{"formula": "Ti₅VCN₅", "sg": "P3m1", "xc": "vdW-DF2", "electronic DOS in a window of about ±0.4 eV centered on the Fermi energy [states/eV per atom]": 0.531}
{"formula": "BaAgZn₂Ga", "sg": "Imm2", "xc": "AM05", "electronic DOS in a window of about ±0.2 eV centered on the Fermi energy [states/eV per atom]": 0.503}
{"formula": "GaAl3P2Bi2", "sg": "R3m", "case": "+1.5% biaxial strain in the (0001) plane", "xc": "r2SCAN+SOC", "strain energy [meV/atom]": 4.487, "average in-plane stress (tensile positive) [GPa]": 1.803}
{"formula": "ordered Cs₀.₅Rb₀.₅Br", "sg": "P4/mmm", "xc": "DFT-HSE06", "computed direct gap Eg,dir [eV]": 5.506}